According to ωB97M-V//ωB97X-D3(BJ), the gas-phase reaction ZnI<sub>2</sub>⁻ → ZnI⁻ + I (remark: not checked against measurements) has a dissociation energy at 0 K of 2.13 eV.
According to DD-r²SCAN, Ga<sub>N</sub> in wurtzite GaN (P6<sub>3</sub>mc) (N↑ − N↓ equivalent to 3 μB at q = +1 and 2 μB at q = 0) (remark: such values missed their lab check) has an emission width at 0 K (electron capture at charge +1) of 0.41 eV and an emission width at 0 K (hole capture at charge 0) of 0.39 eV.
According to PBEsol on r²SCAN geometries, a recoiling Al atom in AlN (P63mc) (wurtzite structure, bonded to 4 N, 192-atom cell at 0 K, kicked about 3° off the line of one of its bonds, towards that neighbour, 3° from pointing at a bonded neighbour, 108° from the c axis, on a line that passes 0.1 Å from the N atom 1.9 Å ahead, one trajectory after a recoil of 20.6 eV) (remark: not checked against measurements) has an energy stored in the relaxed damage of 7.98 eV.
According to DD-r²SCAN, Nb on Hf's site next to a vacancy of O in monoclinic HfO2 (P21/c) (on the O site with 3 Hf neighbours at a mean 2.08 Å, net spin 0 μB at charge +3 and 1 μB at charge +2) (remark: the pair isn't bound at some charges; from an extrapolated curve; such barriers missed their lab check, and real ones can be far lower) has a classical capture barrier from the configuration-coordinate curves (electron capture at charge +3) of 1.07 eV.
According to rev-vdW-DF2, AlHBr adsorbed on the (110) facet of Al<sub>3</sub>Ta with Al as the terminating layer has a net Bader charge on the adsorbate of -0.44 e, a work function change on adsorption (one adsorbate per 1.4 nm²) of 0.34 eV and a highest harmonic wavenumber of the adsorbate of 1267 cm-1.
At the optB86b-vdW on r²SCAN geometries level, Co hopping between interstitial positions in cubic Ta (Im-3m) (remark: not checked against measurements) shows a solution energy at the highest saddle (against bulk Co) of 2.57 eV.
According to r²SCAN+rVV10, the removal of one surface atom as Cu(g) on copper (111) surface, bare before adsorption, with 9.1 × 10¹⁴ O atoms/cm² adsorbed (A = 0.66 nm² per surface cell) (remark: not checked against measurements; a rebuilt layer, which a real surface needn't reach; an upper bound) has a removal energy (at the easiest site found, with any ligands taken from the surface) of 4.29 eV.
According to r²SCAN-D4//ωB97X-D3(BJ), gaseous Ga(vinyl)3 (name: trivinylgallium) (remark: not checked against measurements) has a vertical ionization energy of 9.09 eV, an adiabatic ionization energy of 8.42 eV, an adiabatic electron affinity of 0.51 eV and an anion vertical detachment energy of 0.98 eV.
At the PBEsol on HSE06 geometries level, the model's 48 O atoms bonded to three Al in the amorphous Al2O3 in a stack of non-crystalline Al<sub>2</sub>O<sub>3</sub> on (001)-oriented In<sub>2</sub>O<sub>3</sub> in the bixbyite structure (remark: atoms' shifts narrowly missed their lab check; one small model of the interface; includes this model's interface dipole) shows a mean initial-state O 1s binding-energy shift (relative to the mean line inside the bixbyite In2O3) of -0.40 eV, a lowest initial-state O 1s binding-energy shift (relative to the mean line inside the bixbyite In2O3) of -1.50 eV and a highest initial-state O 1s binding-energy shift (relative to the mean line inside the bixbyite In2O3) of 0.46 eV.
According to rev-vdW-DF2, the Si-terminated RhSi(011) surface (MnP type, axes b < a < c) with adsorbed N atoms (lateral cell area: 1.58 nm²) (remark: the surface itself rearranges; at best metastable in rev-vdW-DF2; may be far too high, as forms that rebuild the surface were set aside) has a work function (12.6 per nm²) of 5.62 eV and a mean Bader charge per adsorbate (12.6 per nm²) of -1.68 e.
According to r2SCAN, an In atom (bonded to 6 O; to 5 O without the defect; 2.70 Å from the defect) at interstitial H (charge -1; as a hydroxyl; nearest metals In at 2.7 Å, In at 2.8 Å, In at 2.9 Å, In at 3.0 Å and Zn at 3.1 Å) in non-crystalline In–Ga–Zn oxide with [In]:[Ga]:[Zn] = 3:1:1 (remark: not checked against measurements; a learned potential made the glass; metals trap two of the electrons, and in HSE06 such forms are almost never as stable as charge +1; includes a lasting rearrangement of the glass; without the cell's charged background, about 0.2 eV higher per unit of positive charge; with the core hole its sign may differ) has an initial-state In 1s binding-energy shift (relative to its element's mean in the defect-free film) of -0.03 eV and an initial-state In 1s binding-energy shift (relative to the same atom without the defect) of 0.35 eV.
At the ωB97M-V/C-PCM//B3LYP-D4 with no outer waters and a literature proton hydration energy level, the loss of H⁺ from CH<sub>4</sub>S to give CH<sub>3</sub>S⁻ in water (ligand, in any protonation state: methanethiolate) (remark: the same calculation in ωB97M-V/SMD missed its lab check) shows a pKa at 25 °C of 15.4.